Calculated properties

crystal	symmetry	system	theory	result
InSb	Pmma	start: HSE06	G0W0 from HSE06 with spin-orbit coupling	margin of the class by G0W0 1.68 eV
KNaHgGe	No. 11	start: HSE06	G0W0 from HSE06 with spin-orbit coupling	margin of the class by G0W0 0.43 eV; inversion energy by G0W0 (negative if inverted) 0.43 eV; lasting inversion energy by G0W0 0.43 eV
InSn2Sb	No. 160	start: HSE06	G0W0 from HSE06 with spin-orbit coupling	margin of the class by G0W0 0.09 eV; inversion energy by G0W0 (negative if inverted) -0.29 eV; lasting inversion energy by G0W0 -0.09 eV
TaSbAs	No. 12	start: HSE06	G0W0 from HSE06 with spin-orbit coupling	margin of the class by G0W0 0.72 eV
NaInSb	P-3m1	start: HSE06	G0W0 from HSE06 with spin-orbit coupling	margin of the class by G0W0 0.06 eV; inversion energy by G0W0 (negative if inverted) -0.06 eV; lasting inversion energy by G0W0 -0.06 eV
LiInGeAs	No. 166	start: HSE06	G0W0 from HSE06 with spin-orbit coupling	margin of the class by G0W0 0.18 eV; inversion energy by G0W0 (negative if inverted) 0.18 eV; lasting inversion energy by G0W0 0.18 eV
InSnAs	No. 164	start: HSE06	G0W0 from HSE06 with spin-orbit coupling	margin of the class by G0W0 0.37 eV; inversion energy by G0W0 (negative if inverted) -0.70 eV; lasting inversion energy by G0W0 -0.37 eV
Li2Hg2Te3	No. 166	start: HSE06	G0W0 from HSE06 with spin-orbit coupling	margin of the class by G0W0 0.38 eV; inversion energy by G0W0 (negative if inverted) 0.38 eV; lasting inversion energy by G0W0 0.38 eV
Li2SrIn2Ge2	No. 166	start: HSE06	G0W0 from HSE06 with spin-orbit coupling	margin of the class by G0W0 0.35 eV; inversion energy by G0W0 (negative if inverted) -0.35 eV; lasting inversion energy by G0W0 -0.35 eV
Sc3HfPt4PbBi3	No. 215	start: HSE06	G0W0 from HSE06 with spin-orbit coupling	margin of the class by G0W0 0.55 eV; inversion energy by G0W0 (negative if inverted) -0.55 eV; lasting inversion energy by G0W0 -0.55 eV
Mg2CdBi2	No. 11	start: HSE06	G0W0 from HSE06 with spin-orbit coupling	margin of the class by G0W0 0.40 eV; inversion energy by G0W0 (negative if inverted) -0.40 eV; lasting inversion energy by G0W0 -0.40 eV
Ga8BiAs6N	No. 216	start: HSE06	G0W0 from HSE06 with spin-orbit coupling	margin of the class by G0W0 1.08 eV; inversion energy by G0W0 (negative if inverted) -1.71 eV; lasting inversion energy by G0W0 -1.08 eV
CdAs	No. 61	start: HSE06	G0W0 from HSE06 with spin-orbit coupling	margin of the class by G0W0 2.28 eV; inversion energy by G0W0 (negative if inverted) 2.28 eV
ordered Mg0.5Zn0.5Sb	No. 129	start: HSE06	G0W0 from HSE06 with spin-orbit coupling	margin of the class by G0W0 0.33 eV; inversion energy by G0W0 (negative if inverted) 0.33 eV; lasting inversion energy by G0W0 0.33 eV
ZnIn2SnSb4	No. 121	start: HSE06	G0W0 from HSE06 with spin-orbit coupling	margin of the class by G0W0 0.20 eV; inversion energy by G0W0 (negative if inverted) 0.20 eV
GaGe3Sb	No. 74	start: HSE06	G0W0 from HSE06 with spin-orbit coupling	margin of the class by G0W0 0.15 eV; inversion energy by G0W0 (negative if inverted) -0.15 eV; lasting inversion energy by G0W0 -0.15 eV
InGeTe	No. 166	start: HSE06	G0W0 from HSE06 with spin-orbit coupling	margin of the class by G0W0 0.05 eV; inversion energy by G0W0 (negative if inverted) -0.05 eV; lasting inversion energy by G0W0 -0.05 eV
hexagonal Bi2Ge2Te5	P-3m1	start: HSE06	G0W0 from HSE06 with spin-orbit coupling	margin of the class by G0W0 0.03 eV; inversion energy by G0W0 (negative if inverted) -0.03 eV
TaNiAs	No. 62	-	G0W0 from HSE06 with spin-orbit coupling	margin of the class by G0W0 0.20 eV
SrSn2As2	No. 166	start: HSE06	G0W0 from HSE06 with spin-orbit coupling	margin of the class by G0W0 0.06 eV; inversion energy by G0W0 (negative if inverted) 0.06 eV; lasting inversion energy by G0W0 0.06 eV
Hg2TeSe	Cmmm	start: HSE06	G0W0 from HSE06 with spin-orbit coupling	margin of the class by G0W0 0.23 eV; inversion energy by G0W0 (negative if inverted) -0.23 eV; lasting inversion energy by G0W0 -0.23 eV
chalcopyrite ZnGeSb2	I-42d	start: HSE06	G0W0 from HSE06 with spin-orbit coupling	margin of the class by G0W0 0.45 eV; inversion energy by G0W0 (negative if inverted) 0.45 eV
Sb	No. 64	start: HSE06	G0W0 from HSE06 with spin-orbit coupling	margin of the class by G0W0 0.15 eV; inversion energy by G0W0 (negative if inverted) -0.15 eV; lasting inversion energy by G0W0 -0.15 eV
GeAsSe	No. 164	start: HSE06	G0W0 from HSE06 with spin-orbit coupling	margin of the class by G0W0 0.34 eV; inversion energy by G0W0 (negative if inverted) 0.34 eV